Computed values

Compound	Space group	System	Theory	Result
Th3B2C3	P2/m	S substituting for B, 1 in 8	GGA-PBEsol	average DOS within approximately ±0.4 eV of the Fermi level 0.350 states/eV per atom
TiSiO4	Pnc2	neutral Ti vacancy, 24-atom cell, from the pure elements	GGA-PBE	formation energy 14.08 eV